According to r²SCAN, Ge replacing In in cubic ordered In<sub>0.25</sub>Al<sub>0.75</sub>P (space group P-43m, cubic) (an ordered alloy) has a Bader charge of the Ge atom (defect charge +1) of 0.79 e.